isolated neutral Cu–Mo atom pair, lowest electronic state found, relative to the separate atoms
functional: scalar-relativistic PBE0
remark: not checked against measurements
interaction energy (1.3 Å apart): 29.85 eV
interaction energy (1.4 Å apart): 19.00 eV
interaction energy (1.5 Å apart): 11.90 eV
interaction energy (1.6 Å apart): 7.244 eV
interaction energy (1.8 Å apart): 2.130 eV
interaction energy (2 Å apart): -0.119 eV

isolated neutral Ga–Au atom pair, lowest electronic state found
functional: scalar-relativistic r²SCAN
energy of the next electron configuration found above the lowest (0.35 Å apart): 0.91 eV
energy of the next electron configuration found above the lowest (0.4 Å apart): 0.85 eV
energy of the next electron configuration found above the lowest (1 Å apart): 1 eV
energy of the next electron configuration found above the lowest (1.1 Å apart): 0.46 eV
energy of the next electron configuration found above the lowest (1.2 Å apart): 0.08 eV
energy of the next electron configuration found above the lowest (1.3 Å apart): 0.48 eV